Simulation summary

We ran WC on L12 AuAg3 and found that its density of states within about 0.4 eV of the Fermi level is 0.272 states/eV per atom and its energy of mixing from Ag and Au in the Fm-3m structure is -47.08 meV/atom.
We ran DFT-PBEsol on the (100) facet of monoclinic TiHfGe2Si2 (space group C2) (4.3 Å film) and found that its density of states within about 0.2 eV of the Fermi level is 0.618 states/eV per atom.
We ran DFT-PBE on neutral interstitial phosphorus (P_i) in orthorhombic molybdenum phosphide (space group Amm2) (under +2% of biaxial strain in the (10-10) plane, 32-atom cell) and found that its largest shift of a host atom is 0.346 Å.
We ran DFT (LDA) on a neutral missing sulfur atom (v_S) in lautite (CuAsS) (space group Pnma) (24-atom cell, from the pure elements) (remark: doubtful: it includes the strain energy of another functional's geometry) and found that its formation energy is 2.43 eV.
When a cobalt atom occupying an iron lattice site (Co_Fe) in a sheet of H2FeO2 (1 in 7) is calculated with HSE03 (remark: doubtful: the result may owe much to the strain of another method's geometry), the ionization energy is 2.36 eV.
We ran DFT (LDA) on the (110) facet of cubic palladium (space group Fm-3m) (8.4 Å film) and found that its work function is 5.19 eV. In the lab, it shows a work function of 5.07 eV (single crystal, (110) face, recommended from several methods).
We ran DFT-HSE06 on the (100) facet of orthorhombic NbCuCs2Se4 (space group Fddd) (4.3 Å film) and found that its work function is 3.39 eV.
When a titanium atom occupying a tantalum lattice site (Ti_Ta) in tetragonal TaVC2 (space group P4/mmm) (1 in 8) is calculated with r²SCAN+D3(BJ)-ATM, the density of states within about 0.4 eV of the Fermi level is 0.451 states/eV per atom.
When orthorhombic Hg8SSeTe6 (space group Pmm2) is calculated with Stillinger-Weber (force field), the shear modulus (Hill average) is 14.95 GPa, the Young's modulus (Hill average) is 40.38 GPa, the highest zone-centre vibration of the computed cell is 320.6 cm⁻¹, the Poisson's ratio (Hill average) is 0.351, the longitudinal speed of sound in a polycrystal is 2.831 km/s and the transverse speed of sound in a polycrystal is 1.357 km/s.
We ran DFT-r2SCAN on hexagonal W2TiCN2 (space group P-6m2) and found that its density of states within about 0.4 eV of the Fermi level is 0.224 states/eV per atom.
When a bismuth atom occupying a tellurium lattice site (Bi_Te) in cubic ruthenium ditelluride (1 in 16) is calculated with DFT-r2SCAN, the theoretical gap between filled and empty levels is 0.000 eV.
We ran DFT-PBEsol on the (001) facet of orthorhombic AgAs2 (space group Pnnm) (4.5 Å film) (remark: doubtful: it includes the strain energy of another functional's geometry) and found that its surface energy is 0.80 J/m².
When the (001) facet of tetragonal Zn2C (space group P42/mnm) (8.2 Å film) is calculated with r²SCAN+D4, the density of states within about 0.2 eV of the Fermi level is 0.205 states/eV per atom.
We ran DFT-PBE on the (110) facet of cubic zinc telluride (space group F-43m) (8.7 Å film) and found that its electron affinity is 3.48 eV. Experimentally, ZnTe (cubic, F-43m) has an electron affinity of 3.5 eV.
We ran PET-OMat-S (machine-learned potential) on the (11-20) facet of rhombohedral InAuSeTe (space group R3m) (6.8 Å film) and found that its surface energy is 0.16 J/m².
When ScTaGe4 (space group F222) is calculated with DFT-r2SCAN (remark: doubtful: it includes the strain energy of another functional's geometry), the formation energy is -0.31 eV per atom.
When gold on a lattice site (Au_Ni) in face-centered cubic nickel (1 in 27) is calculated with DFT-r2SCAN (remark: doubtful: it includes the strain energy of another functional's geometry), the substitution energy is 0.81 eV.
When a neutral zirconium antisite on the vanadium site (Zr_V) in C15 V2Zr (space group Fd-3m) (24-atom cell) is calculated with DFT-PBEsol, the density of states within about 0.4 eV of the Fermi level is 1.646 states/eV per atom.
When the (010) facet of orthorhombic ordered TaAs0.5P0.5 (space group Imm2) (5.1 Å film) is calculated with DFT-PBEsol, the surface energy is 2.91 J/m².
We ran DFT-PBEsol on the (010) facet of monoclinic ordered NbAs0.5P0.5 (space group Pc) (14.3 Å film) and found that its mean distance to the nearest neighbour is 2.510 Å, its distance between the film's outermost nuclei is 13.48 Å and its shortest distance between two atoms is 2.385 Å.
We ran PW91 on the (11-20) facet of trigonal ordered Cd0.5Hg0.5Se (space group P3m1) (4.3 Å film) and found that its theoretical band gap is 2.07 eV.
When the (110) facet of orthorhombic ordered W0.5Mo0.5Si2 (space group Cmme) (7.8 Å film) is calculated with WC, the work function is 4.74 eV.
We ran DFT-PBE on tetragonal Pb2Cs2I5Br (space group I4/mmm) and found that its transverse speed of sound in a polycrystal is 1.222 km/s and its elastic Debye temperature is 109.8 K.
When the (010) facet of orthorhombic ordered In0.5Al0.5P (space group Pmc21) (13.8 Å film) is calculated with DFT-PBEsol, the theoretical band gap is 1.37 eV. Experimentally, In0.5Al0.5P (alloy, F-43m) has a smallest direct gap of 2.61 eV (film, 6e+17 carriers per cm³, p-type cladding layer in laser structure, photoreflectance).